Computed values

At the DFT-PBEsol level, rutile TiO2 with 1 V for Ti and 1 N for O in 16 formula units (lowest arrangement found, stress-free, space group Cm, the ideal rutile cell's axes a ≤ b) (remark: not checked against measurements; undoped rutile TiO2 comes out much too soft; includes local shifts around the defects) shows an average polar shift of Ti in the a direction of 0.008 Å, an average b-axis polar displacement of titanium atoms of 0.008 Å and a mean Ti polar displacement along the c axis of 0.069 Å. At the DFT (LDA) level, a perovskite BaTiO$_3$ supercell of 8 formula units with 1 Ti replaced by Zn and another 2 by Ta (most stable configuration found, fully relaxed, monoclinic Cm, pseudocubic a ≤ b ≤ c) (remark: not checked against measurements; includes local shifts around the defects) shows an average polar shift of Ti in the a direction of 0.074 Å, an average b-axis polar displacement of titanium atoms of 0.074 Å and a mean Ti polar displacement along the c axis of 0.055 Å. At the DFT (LDA) level, Nd-doped anatase TiO$_2$ with 2 Nd substituting for Ti and 1 oxygen vacancy per 16 formula units (most stable configuration found, fully relaxed, Pm symmetry, ideal anatase axes, a ≤ b) (remark: not checked against measurements; the anatase cell is partly reconstructed; an anion lies between two sites, so this means little; functionals give different space groups; includes local shifts around the defects) shows an average polar shift of Ti in the a direction of 0.000 Å, an average b-axis polar displacement of titanium atoms of 0.015 Å and a mean Ti polar displacement along the c axis of 0.036 Å. According to r2SCAN+rVV10, (B, H) co-doped rutile TiO$_2$ (1 Ti-site B and 1 interstitial H in 16 f.u.) (lowest-energy configuration in the search, zero-stress geometry, symmetry P1, a ≤ b along the parent rutile axes) (remark: not checked against measurements; the rutile cell can't hold a distortion that may lower it; undoped rutile TiO2 comes out much too soft; includes local shifts around the defects) has an average polar shift of Ti in the a direction of 0.004 Å, an average b-axis polar displacement of titanium atoms of 0.035 Å and a mean Ti polar displacement along the c axis of 0.023 Å. According to r2SCAN+rVV10, perovskite BaTiO3 with 1 Ce for Ti in 8 formula units (stress-free, space group R3m, pseudocubic axes a ≤ b ≤ c) (remark: not checked against measurements; includes local shifts around the defects) has an average polar shift of Ti in the a direction of 0.133 Å, an average b-axis polar displacement of titanium atoms of 0.133 Å and a mean Ti polar displacement along the c axis of 0.133 Å. At the r2SCAN+rVV10 level, a (111)-oriented BaTiO$_3$/CaTiO$_3$ perovskite superlattice (period of 2 and 2 cation planes, no applied stress, R3, pseudocubic lattice vectors with a ≤ b ≤ c) (remark: not checked against measurements) shows an average polar shift of Ti in the a direction of 0.089 Å, an average b-axis polar displacement of titanium atoms of 0.090 Å and a mean Ti polar displacement along the c axis of 0.090 Å.